ZrSnGe₂ (Cmcm) | r2SCAN | ΔEf -0.32 eV/atom